Computed values

DFT (r2SCAN) gives GaZnAu (space group F-43m) a computed VBM–CBM gap of 0.00 eV.

TPSS gives NbTi₄C₂N₃ (space group R3m) a DOS within ~0.2 eV of E_F of 0.387 states/eV per atom.

DFT (PBEsol) predicts that Ti₂ZrHfN₄ (space group Pmmm) (biaxially strained by +0.8% in the (010) plane) has a longest Zr bond length in the first coordination shell of 2.236 Å and an out-of-plane strain normal to (010) of -0.361 %.

SevenNet-0 (machine-learned potential) gives SnZrHfO₆ (space group P3m1) a formation enthalpy of -2.75 eV per atom.

DFT (LDA) gives Ge₂SbGaTe₅ (space group P3m1) a mean atomic volume of 26.7 Å³/atom.

r²SCAN+rVV10 gives B20 nickel monosilicide a DOS within ~0.2 eV of E_F of 0.310 states/eV per atom.

DFT (PBEsol) predicts that Be₃HgS₂Se₂ (space group Pmm2) has a B_0 of 78 GPa.

DFT (LDA) predicts that Al₂Cu₂SSe₃ (space group C2) has a mean atomic volume of 20.0 Å³/atom.